Q: What does r²SCAN+rVV10 give for a C atom (bonded to 2 C and 2 Co) of intact adsorbed dicobalt hexacarbonyl tert-butylacetylene on fluorinated monoclinic HfO₂(1̄11) with a surface F density of 18.3 × 10¹⁴ cm⁻² (coverage 0.76 per nm²) (remark: the surface is metastable, as it has a lower form; a bond of the surface opens)?
A: The shortest bond length C-C is 1.34 Å, the longest bond length C-C is 1.50 Å, the shortest bond length C-Co is 1.96 Å, the longest bond length C-Co is 1.98 Å and the height above the adsorbate-free surface's top heavy atom is 3.9 Å.